| Crystal | Symmetry | Case | Functional | Remark | Surface energy [J/m2] |
|---|---|---|---|---|---|
| Cs2NiF6 | Fm-3m | (110) surface, 12.5 Å film | PBEsol | - | 0.16 |
| GeSiCSn(11-20) slab | R3m | 3.8 Å thick | PBEsol | doubtful: it includes the strain energy of another functional's geometry | 0.91 |